Task: estimate the r2SCAN on HSE06 geometries result for the (Au_Si + Fe_i) complex in diamond cubic Si (No. 227) (charge +1, spin 1, about Cs symmetry, nucleus: Si with 4 Si at 2.34 to 2.40 Å and 1 Fe at 2.57 Å, 2.57 Å from the atom with the most spin) (remark: may be spin-contaminated; the isotropic part lacks core polarization).
Answer: ²⁹Si a_iso -17.2 MHz and b(²⁹Si) (A∥ = a + 2b) 2.19 MHz